Calculated properties

formula & space group & method & cell volume per atom [Å3/atom] \\
\hline
YInN2 & Pmmn & PBEsol & 13.4 \\